Calculated properties

## the gas-phase addition Ta((CH3)3CN)(N(CH3)2)3 + H2 → TaH((CH3)3CNH)(N(CH3)2)3
ωB97X-D3(BJ) results
r(H···H) in the product, broken bond: 3.12 Å
Mayer index of the scissile H–H bond after cleavage, in the product: 0.00
Ta–H internuclear separation for the product's new bond: 1.78 Å
Mayer bond order between the newly bonded Ta and H atoms in the product: 0.98
H–N internuclear separation for the product's new bond: 1.02 Å
Mayer bond order between the newly bonded H and N atoms in the product: 0.92

## gaseous Rh(CNMe), name: (methyl isocyanide)rhodium
ωB97M-V//ωB97X-D3(BJ) results
Rh 5s character of the excess-electron orbital in the relaxed anion: 54 %
Rh 4d character of the excess-electron orbital in the relaxed anion: 40 %
root-mean-square (RMS) radius of the orbital occupied by the extra electron in the geometry-optimized anion: 1.9 Å

## a-Si3N4 slab terminated by NH2 (4.3 nm⁻²) and NH (4.3 nm⁻²), RuO4 adsorbed on a full inhibitor layer of butyltrihydroxysilane (bound by Si(nBu)(OH)3 + NH2* → SiC4H11O3* + NH3; 3.4 per nm²), 1.16 nm² cell, gas at 10 Pa
transition-state theory on rev-vdW-DF2//r2SCAN+rVV10 results
remark: not checked against measurements; one patch of a glass that a learned potential made; the slab has a lower form; with estimated vibrations
log₁₀ of the equilibrium fractional surface coverage of the undissociated molecule at 250 °C, reactions excluded: -9.1

## quartz-type GeO2, O-site N, charge +1, spin 1, about C1 symmetry, nucleus: O with 2 Ge at 1.74 to 1.75 Å, 3.16 Å from the atom with the most spin
r2SCAN on HSE06 geometries results
remark: a lower, rearranged state exists
eQV_zz/h at the ¹⁷O nucleus: -7.03 MHz
net unpaired spin inside the atomic Voronoi polyhedron: 0.013 electrons

## the second intermediate in the aqueous cleavage of the Si-O bond of Si(OH)2(O⁻)-OSiH3 (a cluster model of SiO2 in an alkali) by acid hydrolysis with H3O⁺, 3 further explicit waters, etchant at 1 mol/L, associative path; at this point: adduct
ωB97M-V/SMD//B3LYP-D4 results
Wiberg bond index of the Si–O bond to the leaving group: 0.56
IAO charge on the central Si atom: 1.86 e
intrinsic atomic orbital (IAO) charge of the departing oxygen: -1.04 e

## imidazole adsorbed on Si(100)-(2×1), with one OH and one H on each dimer, and every OH on the same side of the row, coverage 0.85 per nm², intact
ωB97M-V//r2SCAN+rVV10 results
remark: not checked against measurements
E_ads (negative for stable adsorption): -0.78 eV

## LuPtAl in Pnma, #62, r2SCAN structure, axes b < a < c
LAK results
product of bulk resistivity and electron mean free path for current along a, with constant mean free path: 16.1 ×10⁻¹⁶ Ω m²
ρ₀λ product along b (constant mean free path approximation): 15.9 ×10⁻¹⁶ Ω m²
ρλ along the c axis at constant λ: 24.6 ×10⁻¹⁶ Ω m²
resistivity-mean free path product ρλ in the constant-λ approximation (from the orientationally averaged conductivity): 18.1 ×10⁻¹⁶ Ω m²

## SiO2(101) surface (α-cristobalite) bearing 4.9 OH/nm² as single silanols, reaction O-H* + SiMe3(NC4H8) → O-SiMe2(NC4H8)* + CH4 (first ligand exchange), 1.63 nm² cell
rev-vdW-DF2//r2SCAN+rVV10 results
remark: r2SCAN+rVV10 missed its lab check on barriers
activation energy from the adsorbed state: 1.81 eV
TS energy vs. separated reactants: 0.82 eV
E_a,rev (from adsorbed products): 2.69 eV

## amorphous InGaZnO_x (In/Ga/Zn molar ratio 1/3/6), Zn atom (neighbours O at 1.90 and 1.92 Å; nearest metal Zn at 2.83 Å; 1.67 Å from the defect) with the most spin in its sphere at an O vacancy (charge +1; the missing O was bonded to 1 Ga and 3 Zn; nearest metals Zn at 1.7 Å, Zn at 1.7 Å, Zn at 2.5 Å, Ga at 2.8 Å and Zn at 3.1 Å)
HSE06 on r2SCAN geometries results
remark: not checked against measurements; a learned potential made the glass; the isotropic part lacks core polarization; this form is never the stable one in HSE06
Fermi contact term a_iso for ⁶⁷Zn: 459 MHz
principal value of A(⁶⁷Zn) with the smallest magnitude: 448 MHz
⁶⁷Zn hyperfine principal value (intermediate in magnitude): 451 MHz
⁶⁷Zn HFC tensor principal value of greatest magnitude: 479 MHz

## (10-10)-plane 180° domain wall of wz-InN, the zigzag inversion boundary IDB*, at -4% biaxial strain across the polar axis
r2SCAN+rVV10 results
remark: not checked against measurements; one structure has almost no gap
domain wall formation energy (DWE): 279.5 mJ/m²
domain-wall migration barrier per unit area: 577.9 mJ/m²

## interstitial H2 molecule in amorphous In-Ga-Zn oxide (In:Ga:Zn = 4:2:3)
HISS results
remark: a learned potential made the glass; not checked against measurements
H2 dissociation barrier standard deviation (lowest single hop to M–H + OH, over sites next to voids, defect charge 0): 0.09 eV
standard deviation σ over sites neighbouring voids of the smallest energy barrier for H2 to reach another site in one jump in the 0 charge state: 0.72 eV

## bare TiN(100), reaction TiCl4 → TiCl3* + Cl* at a full inhibitor layer of acetylacetone (enol) (bound by Hacac → C5H7O2* + ½ H2; 3.4 per nm²), 1.78 nm² cell, gas at 10 Pa
transition-state theory on optB88-vdW//r2SCAN+rVV10 results
remark: not checked against measurements; the adsorbed precursor is ionized, so this holds only at about one per cell; the product can fall back, so it assumes a further step that takes 1 s; with estimated vibrations
log₁₀ of the net reaction rate per surface site (s⁻¹) at 150 °C, side reactions ignored: -12.3
log₁₀ of the net reaction rate per surface site (s⁻¹) at 250 °C, side reactions ignored: -12.5
log₁₀ of the net reaction rate per surface site (s⁻¹) at 350 °C, side reactions ignored: -12.6

## aqueous conversion of [CaF(H2O)7]⁺ (dodecahedral, singlet) to [CaF(H2O)5]⁺ (octahedral, singlet), balanced by liquid water
r2SCAN-D4/SMD//B3LYP-D4 with no outer waters results
remark: not checked against measurements
change in standard Gibbs free energy at 25 °C: 5.5 kJ/mol

## Ce-alloyed polar Pca2₁ HfO2 with Ce on 6.25% of cation sites, (111) film at +3% biaxial strain, one quasi-random Hf30Ce2O64 cell, uniform polarization reversal through the tetragonal structure
DFT-PBEsol results
remark: not checked against measurements; the tetragonal structure is distorted
switching barrier E_b: 27.3 meV per formula unit
energy difference between the reversed and initial states at fixed dopant positions: -5.7 meV per formula unit
c-axis spontaneous polarization, half the polarization change on switching: 42.2 μC/cm2

## reaction Ir(CH2CHCHCH2)(Cp)* → Ir(Cp)* + CH2CHCHCH2* on Ir(211)
RPBE//rev-vdW-DF2 results
remark: this method puts whole depositions too far uphill
reaction energy for separately adsorbed reactants and products: -2.25 eV

## a free-standing (100) film of 8 cation layers cut from polar orthorhombic (Pca21) ZrO2, polar axis c, in-plane lattice relaxed, with areas as cut, bare
HSE06 on r2SCAN+rVV10 geometries results
remark: not checked against measurements; the film left that phase as it relaxed, and what it became depends on the search; the k-mesh can miss a band edge
ionisation energy I (mean of top and bottom faces): 9.02 eV
electron affinity averaged over both surfaces: 3.52 eV
computed band gap (counting any surface states): 5.50 eV

## hexagonal ReB2 in P63/mmc
RPBE results
cell length a: 2.9241 Å
c-axis lattice parameter: 7.5204 Å
measured: a = 2.9, c = 7.478 Å (hexagonal, powder)

## GaN (wurtzite), Ca content 8.33% and Ta content 4.17% of cation sites, stress-free, one quasi-random Ga42Ca4Ta2N48 cell, single domain
DFT-r2SCAN results
remark: the same calculation in r2SCAN+rVV10 missed its lab check
piezoelectric strain constant d33: 4.4 pm/V
piezoelectric strain constant d31: -2.0 pm/V
piezoelectric strain constant d15: -3.3 pm/V
d33,f (clamped film, along c): 3.01 pm/V

## Cl-doped amorphous In-Zn-O (one Cl_O, In:Zn = 1:2), mean over sites
DFT-r2SCAN results
remark: a learned potential made the glass; not checked against measurements; the sites that gave a value needn't be typical
reaction energy for filling the oxygen vacancy with ½Cl2 (charge state 0 → +1, Fermi level at the CBM, negative if favorable): -2.18 eV
reaction energy for filling the oxygen vacancy with ½Cl2 (charge state +2 → +1, Fermi level at the CBM, negative if favorable): -1.74 eV

## gas-phase reaction BMe2Br → BMeBr + Me
ωB97M-V//PBE0-D3(BJ) results
remark: not checked against measurements
bond dissociation enthalpy at 298 K: 446.7 kJ/mol
G(products) − G(reactants) at 298 K and 1 bar: 397 kJ/mol
G(products) − G(reactants) at 500 K and 1 bar: 363 kJ/mol
G(products) − G(reactants) at 700 K and 1 bar: 329 kJ/mol

## AlClI2 adspecies on the Al termination of Al3Ta(110)
RPBE//rev-vdW-DF2 results
remark: the same calculation in rev-vdW-DF2 missed its lab check
adsorption energy (negative values indicate binding): -1.55 eV
E_f (vs. Al(s), HCl(g), HI(g), H2(g)): -4.29 eV

## Hf in place of one Ir atom 0.3 Å below the Al/Ir-terminated IrAl(110) surface
r2SCAN+rVV10 on rescaled rev-vdW-DF2 geometries results
remark: the same calculation in rev-vdW-DF2 missed its lab check on pure metals
substitution energy of Hf for Ir relative to bulk Hf and bulk Ir: 0.24 eV
segregation energy E_seg with respect to the same type of site at a depth of 4.4 Å (negative if this site is favoured): -2.03 eV

## PtAl2 in Fm-3m, #225, fluorite-type structure, in tension along [110], other stresses relaxed
DFT-r2SCAN results
remark: past the peak, where the crystal may have given way; past the first instability in r2SCAN
true axial stress σ_t under 22.5% tensile strain: 19.9 GPa

## amorphous InGaZnO4, O atom (bonded to 2 In, 1 Ga and 1 Zn; 2.98 Å from the defect) at an O vacancy holding one H (charge +1; as H on metal; the missing O was bonded to 2 Ga and 1 Zn; nearest metals Ga at 1.8 Å, Zn at 1.8 Å, Ga at 2.9 Å, Zn at 3.8 Å and Ga at 3.9 Å)
HSE06 on r2SCAN geometries results
remark: such values missed their lab check; a learned potential made the glass
¹⁷O QCC (C_Q): 3.45 MHz